Simulation summary

the aqueous oxidation of the Si-Ge bond of Si(GeH3)(OH)2-GeH3 (a cluster model of SiGe) by peracetic acid, 3 further explicit waters, etchant at 1 mol/L, multistep oxidation; ωB97M-V/SMD//B3LYP-D4 (remark: this method missed its lab check); electronic complexation energy (reactant complex minus separated reactants) -48.3 kJ/mol; electronic energy of the first transition structure (Si–O formation accompanied by 2 H transfers) measured from the reactants at infinite separation 12.5 kJ/mol; E_elec rel. to isolated reactants (INT, adduct) 2.4 kJ/mol; electronic energy of the second transition state relative to the separated reactants (Ge-O forms, Si-Ge breaks and O-O breaks) 7.3 kJ/mol; electronic energy of the exit-channel complex relative to the separated-reactant asymptote -528.0 kJ/mol
monoclinic As2Se3 (space group C2/m), interstitial Cu; DD-RSH-CAM (remark: a lower state may be missing; this method missed its lab check); q_max (stable charge states) 1 e; lowest stable charge state -1 e
Mo(110)/a-SiO2/Mo(110) MIM stack with an additional O areal density of 1.8 nm⁻², interface 2; HSE06 (remark: one small model of the interface; this method failed its lab check on electron barriers); hole barrier height from the Fermi level to the oxide VBM 4.58 eV
t-phase ZrO2 (space group P42/nmc) with 3.12 cation% C, stress-free, one quasi-random Zr31CO64 cell; LDA (remark: not checked against measurements; the cell is held, and may deform if free); average ion-clamped dielectric constant ε∞ 5.51
organosilicate glass (SiCOH) with 25% of its bridges as Si-CH2-Si (Si32C16O48H32 model), one Ar atom, at one cell's lowest site, centred 2.85 Å from the nearest atom of the undisturbed glass, closest contact Ar to H 2.88 Å; PBE0-D3(BJ) on r²SCAN+rVV10 geometries (remark: not checked against measurements; the glass is a bond-switching model); E(host + dissolved gas) − E(host) − E(free gas) -0.19 eV
amorphous indium gallium zinc oxide with an atomic ratio of In:Ga:Zn = 2:3:1, Ga atom (bonded to 5 O; 2.81 Å from the defect) at interstitial H (charge -1; as a hydroxyl; nearest metals Zn at 2.5 Å, Ga at 2.5 Å, Ga at 2.6 Å, Ga at 2.8 Å and Ga at 3.2 Å); r2SCAN (remark: not checked against measurements; a learned potential made the glass; metals trap two of the electrons, and in HSE06 such forms are almost never as stable as charge +1; without the cell's charged background, about 0.2 eV higher per unit of positive charge; with the core hole its sign may differ); initial-state ΔBE(Ga 1s) vs. the Ga mean in the defect-free film -0.13 eV; defect-induced initial-state shift in the Ga 1s binding energy of the same atom -0.05 eV
reaction Al(dmap)(CH3)2* → Al(CH3)2* + dmap* on Al/Ni-terminated NiAl(110), dmap: 1-dimethylamino-2-propoxide; rev-vdW-DF2 (remark: this method missed its lab check; DFT didn't follow the whole path); intrinsic activation energy of the surface step, from the adsorbed reactant 1.29 eV; saddle-point energy with respect to the gaseous reactant -0.14 eV
oxygen vacancy in amorphous gallium–zinc oxide (Ga:Zn atomic ratio 1:2), mean over sites, Fermi level at the conduction band minimum, against ½O2; HISS (remark: a learned potential made the glass; not checked against measurements); charged-state formation energy (q = +2) 5.24 eV; charged-state formation energy (q = 0) 4.08 eV